DFT results

EuVSe4 (space group I41/amd) / PBEsol / net magnetization 1.02 μB per atom
KTiOTe (space group Pmm2), +2% isotropic strain within the (010) plane / r2SCAN / net magnetization 0.25 μB per atom
BaCaCr<sub>2</sub>O<sub>6</sub> (space group P4/mmm), under biaxial strain of -3% in the (001) plane, other dimensions fixed / PBE (remark: not the ground state; doubtful) / net magnetization 0.39 μB per atom
FeRhAl<sub>2</sub> (space group Fm-3m), keeping the LiRhAl<sub>2</sub> lattice / r2SCAN (remark: doubtful) / net magnetization 0.19 μB per atom
Mo4AlS8 (space group F-43m) / PBEsol / net magnetization 0.04 μB per atom
RuMn<sub>3</sub>O<sub>8</sub> (space group Pm) / PBE (remark: not the ground state; doubtful) / net magnetization 0.58 μB per atom
CrMoN2 (space group R-3m), on the lattice of CrNbN2 / LAK / net magnetization 0.65 μB per atom
MnAg (space group Pm-3m), on the lattice of CdAg / PBE / net magnetization 2.12 μB per atom
cubic perovskite lanthanum cobaltite, at a pressure of 3 GPa / rSCAN / net magnetization 0.00 μB per atom; vs experiment: LaCoO3 (phase not stated): saturation moment per atom 0.14 μB (film, 10 K, epitaxially strained on LSAT(111))
pyrolusite (manganese dioxide) / LDA / net magnetization 0.00 μB per atom
CoCu<sub>3</sub>Al<sub>4</sub> (space group P3m1) / PBE / net magnetization 0.13 μB per atom
chromium diselenide (space group Fd-3m) / PBE / net magnetization 0.74 μB per atom
HfMnCo (space group Imma) / WC (remark: not the ground state) / net magnetization 0.43 μB per atom
MnFe<sub>2</sub>Ni<sub>3</sub> (space group Pmmm) / r2SCAN (remark: doubtful: it relaxed to a cell whose proportions differ from the given one's by over 8%) / net magnetization 1.95 μB per atom
Rb3CrBr6 (space group I4/mmm), at 8 GPa / LDA+U / net magnetization 0.30 μB per atom
Rb5Mn2FeO6 (space group I-42d) / PBE+U / net magnetization 0.36 μB per atom
SRO (space group Imma), at a pressure of 5 GPa / r2SCAN+rVV10 / net magnetization 0.40 μB per atom; vs experiment: SrRuO3 (perovskite) at ambient pressure: saturation moment per atom 0.32 μB (approximate, ground state)
MnGaAlS<sub>4</sub>, 2D sheet, keeping the MnGaAlSe<sub>4</sub> lattice / PBEsol / net magnetization 0.65 μB per atom
PdCo<sub>3</sub>GeSi (space group Pmma) / PBE / net magnetization 0.24 μB per atom
Ni<sub>3</sub>Pt (space group P-6m2) / PBEsol / net magnetization 0.62 μB per atom; vs experiment: Ni0.75Pt0.25 (alloy): saturation moment per atom 0.44 μB
NiO<sub>8</sub>Cl<sub>2</sub>, 2D sheet, biaxial strain ε<sub>∥</sub> = +0.5% / PBEsol / net magnetization 0.18 μB per atom
Mn2FeVO6 (space group P-1) / PBE+U / net magnetization 0.00 μB per atom
BaSrRu<sub>2</sub>O<sub>6</sub> (space group P4/mmm), -3% isotropic strain within the (001) plane / PBE (remark: doubtful) / net magnetization 0.26 μB per atom
Co<sub>3</sub>Ag (space group P-6m2) / LDA / net magnetization 1.13 μB per atom